{"compound": "AuSbTeSe", "space_group": "R3m", "method": "LAK", "remark": "doubtful", "mean Fermi velocity [10⁵ m/s]": 9.048}
{"compound": "GdPd3", "space_group": "Pm-3m, no. 221", "system": "+1.6% biaxial strain in the (110) plane, other dimensions held", "method": "DFT (r2SCAN)", "mean Fermi velocity [10⁵ m/s]": 5.847, "largest spin moment on one atom [μB]": 6.821}